ωB97M-V/SMD//B3LYP-D4 predicts that the first transition state in the aqueous oxidation of the Si-Ge bond of SiH(GeH3)(OH)-GeH3 (a cluster model of SiGe) by H2O2 with NH3 (3 further explicit waters, etchant at 1 mol/L, its parts already together, multistep oxidation; at this point: Si-O forms and H transfer) has a Wiberg bond index (WBI) for the Si-Ge bond to the departing group of 0.95, an IAO partial charge of the central Si of 0.78 e, an IAO charge on the leaving Ge of 0.18 e and a bond order (Wiberg) of the nascent Si–O bond of 0.11.